Crystal  Case  Functional  Result
first intermediate in the aqueous cleavage of the Zr-N bond of ZrF3-NH2 (a cluster model of the oxidised surface of a nitride of Zr) by HF2⁻  3 further explicit waters, etchant at 1 mol/L, a path on which the metal first binds the new group; at this point: with the bond whole and a new group other than water on the metal  B3LYP-D4/C-PCM  Zr-N bond distance (bond to the leaving group) 2.375 angstrom; Zr-O bond length (entering group) 2.166 angstrom; angle of the new bond relative to the bond to the leaving group 86 °
TS2, aqueous H3PO4 attack cleaving Zr-N in the cluster Zr(OH)3-NHZr(OH)3 (oxidized surface of a nitride of Zr)  3 further explicit waters, etchant at 1 mol/L, a path on which the metal first binds the new group; at this point: Zr-N breaks  B3LYP-D4/C-PCM  Zr-N bond distance (bond to the leaving group) 3.479 angstrom; modulus of the imaginary frequency ωi 68 1/cm